DFT results

According to r²SCAN+rVV10, KP$_3$I$_4$ (P$\bar{1}$) has a m*$_e$ along the lightest axis of 0.39 m_e, a m*$_e$ along the heaviest axis of 2.38 m_e, an interband spacing to the next-higher band at the electron band edge of 0.33 eV, a smallest splitting between the lowest and next conduction bands near the conduction band minimum of 0.22 eV, an energy separation between the CBM and the opposite-spin conduction band edge of 0.00 eV and a smallest principal effective mass of holes of 0.87 m_e.